We ran SG4 on BaSrCoPdN in Imma (remark: doubtful: the cell and its end members may not have kept one structure) and found that its alloy formation enthalpy from the P4/mmm parent compounds Sr<sub>2</sub>CoPdN and Ba<sub>2</sub>CoPdN is 11.52 meV atom⁻¹.

We ran DFT (LDA) on ordered Ba<sub>0.5</sub>Sr<sub>1.5</sub>CoPdN in #69 (remark: doubtful: it includes the strain energy of another functional's geometry) and found that its alloy formation enthalpy from the P4/mmm parent compounds Sr<sub>2</sub>CoPdN and Ba<sub>2</sub>CoPdN is 9.156 meV atom⁻¹.